Within PBEsol+SOC, TbFe2B2 [I4/mmm] is found to have a density of states N(E) averaged over approximately E_F ± 0.2 eV of 1.737 states/eV per atom, a maximum site-projected spin moment of 5.782 μ_B and a largest magnitude of the atomic orbital moment μ_L of 1.321 μ_B.

tetragonal Ca2La2Ir [No. 123] was studied in r²SCAN, where its density of states N(E) averaged over approximately E_F ± 0.2 eV equals 0.772 states/eV per atom, its ħω_p (directional average) equals 2.766 eV, its in-plane Drude plasma frequency equals 2.869 eV, its bare c-axis plasma frequency ω_p,c equals 2.549 eV, its ρ_0λ averaged over transport directions equals 25.98 10⁻¹⁶ Ω m² and its ab-plane ρ × λ equals 24.90 10⁻¹⁶ Ω m².

hexagonal ordered ScTe0.5Se0.5 [No. 187] (+3% uniaxial strain along [0001]) was studied in WC, where its density of states N(E) averaged over approximately E_F ± 0.2 eV equals 0.790 states/eV per atom and its mean carrier speed at the Fermi energy equals 2.827 10⁵ m/s.

KSe8 [I-4m2] was studied in LDA, where its density of states N(E) averaged over approximately E_F ± 0.2 eV equals 0.316 states/eV per atom.